Crystal	Symmetry	Method	Result
LiBaLaWO6	P21	HSE06	theoretical smallest direct gap 4.91 eV; volumetric mass density 7.04 g/cm^3; ΔE vs. competing phases -2 meV/atom
monoclinic Ca5Ga6O14	Cc	HSE06	theoretical smallest direct gap 3.76 eV